Calculated properties

RPA@r2SCAN gives rhombohedral Cu2NbVO6 (R3) (remark: doubtful: the cell and its end members may not have kept one structure) a ΔH_mix relative to CuVO3 (R-3) and CuNbO3 (R-3) of 6.494 meV per atom.